DFT results

| crystal | case | method | remark | EB(Co 2p3/2) − EB(substrate Co 2p3/2) [eV] | initial-state Co 2p3/2 chemical shift referenced to the substrate signal [eV] | ΔBE_final(Co 2p3/2) vs. substrate peak [eV] |
|---|---|---|---|---|---|---|
| pristine Co(0001) | surface Co atom (bonded to 9 Co, and to O of the adsorbate; 0.3 Å above the adsorbate-free surface's top heavy atom) beside intact adsorbed N2O, adsorption density 1.19 nm⁻² | r2SCAN ΔSCF on r2SCAN+rVV10 geometries | at best metastable, as a reacted form is lower; about the mean of a spin-split line | 0.03 | 0.13 | -0.10 |